monoclinic K2HfF6 (#15) | r2SCAN | hole effective mass along the b axis 7.7 mₑ | mh* (∥ a) 12 mₑ
orthorhombic Hf2TiFe (#44) | r2SCAN | nearest-neighbour Ti–Fe distance 2.49 Å | nearest-neighbour Hf–Fe distance 2.67 Å
YCu5Ga2 (Immm) | r2SCAN | density of states at the Fermi level 0.38 per eV per atom
orthorhombic CsLi2Sb (#59) | r2SCAN+rVV10 | formation energy relative to the convex hull 0.0 meV atom⁻¹ | cohesive energy (E_coh) 2.41 eV/atom | ρ 3.56 g/cm3 | ΔHf (incl. SOC) -0.704 eV/atom
tetragonal Rb2PdH4 (#136) | r2SCAN | 11 component of the elastic stiffness tensor in Voigt notation 24.9 GPa | 12 component of the elastic stiffness tensor in Voigt notation 10.9 GPa | 13 component of the elastic stiffness tensor in Voigt notation 9.3 GPa | 33 component of the elastic stiffness tensor in Voigt notation 21.3 GPa | 44 component of the elastic stiffness tensor in Voigt notation 5.7 GPa | 66 component of the elastic stiffness tensor in Voigt notation 7.9 GPa
monoclinic Ag3ThBr2Cl6 (#12) | r2SCAN+rVV10 | volume per atom 26.4 Å3/atom
monoclinic YAm5N6 (#12) | r2SCAN | volume per atom 15.5 Å3/atom
monoclinic NaZn2GaCl6 (#15) | r2SCAN+rVV10 | electron band mass 1.50 mₑ
orthorhombic Ca2NiPtZn (#44) | r2SCAN | interband contribution to ε2 at 3 eV 7.8 | interband contribution to ε2 at 5 eV 4.8
LaAc2NpO8 (P2/m) | r2SCAN | effective hole mass along the ab-plane normal 0.77 mₑ | hole effective mass along the b axis 8.5 mₑ | mh* (∥ a) 13 mₑ
tetragonal zircon BiVO4 (#141) | r2SCAN | shear modulus of elasticity 37.9 GPa | modulus of elasticity in tension 103 GPa | ν 0.36 | ρ 6.26 g/cm3 | bulk modulus 121 GPa | AU 3.9; vs measured: density = 6.25 g/cm³ (dreyerite, X-ray); BiVO4 (C2/c): bulk modulus = 150 GPa
tetragonal Sr2AgZn3Sn4 (#115) | r2SCAN | average interband contribution to Im(ε) in the 800–2500 nm range 23
triclinic NaCo2(SO3)2(OH)·H2O (#2) | r2SCAN+U+rVV10 | zz component of the Na electric-field-gradient tensor in its principal axis system -1.25 ×10²¹ V/m² | η of the EFG at Na 0.29 | Na quadrupolar coupling magnitude 3.15 MHz | frequency of the uppermost Na NQR line 1.60 MHz
rhombohedral YAg3Te3 (#148) | r2SCAN+rVV10 | electron effective mass mn* (density of states) 0.40 mₑ | effective density of states in the conduction band at 300 K 6.3e+18 cm⁻³ | energy difference between the first and second conduction bands 0.42 eV | hole effective mass 0.43 mₑ | hole DOS effective mass 0.89 mₑ | valence band effective density of states Nv at 300 K 2.1e+19 cm⁻³
trigonal Rb3Ag2NiBr9 (#164) | r2SCAN+U+rVV10 | Br 4p orbital occupancy per atom 5.5 | occupied Br 4p band center relative to the Fermi level -2.01 eV
monoclinic K3Dy2YO6 (#12) | r2SCAN shifted to the HSE06 gap | index of refraction at 589 nm for light polarized perpendicular to the ab-plane 1.78 | RI at 589 nm (along a) 1.85 | refractive index for 589 nm light polarised parallel to the b-axis 1.85
Ca4Bi2O (I4/mmm) | r2SCAN shifted to the HSE06 gap + SOC | ordinary index no at 589 nm (E ⊥ c) 3.44 | refractive index nc at 589 nm 3.57
tetragonal La2MnZnN (#123) | r2SCAN | volume per atom 21.3 Å3/atom
monoclinic BrF4·2HF (#7) | r2SCAN+rVV10 | electron band mass 20.00 mₑ
hexagonal Ti5AlSb3 (#193) | r2SCAN | interband contribution to ε2 at 0.5 eV 65 | interband contribution to ε2 at 0.75 eV 59 | interband contribution to ε2 at 1 eV 42 | interband contribution to ε2 at 1.25 eV 31 | interband contribution to ε2 at 1.5 eV 22 | interband contribution to ε2 at 2 eV 17
triclinic Mn3Fe4V6O24 (#2) | r2SCAN+U | incompressibility 100 GPa
hexagonal SrZrNi2As2 (#194) | r2SCAN | As 4p orbital occupancy per atom 4.2 | occupied As 4p band center relative to the Fermi level -3.79 eV
monoclinic SrIr2P2 (#15) | r2SCAN | nearest-neighbour Ir–P distance 2.27 Å | nearest-neighbour Sr–P distance 3.11 Å
Cs3Nb2I9 (P63/mmc) | r2SCAN+rVV10 | mean atoms-in-molecules (AIM) basin volume for Cs 39.3 Å3 | mean atoms-in-molecules (AIM) basin volume for Nb 15.6 Å3 | mean atoms-in-molecules (AIM) basin volume for I 46.7 Å3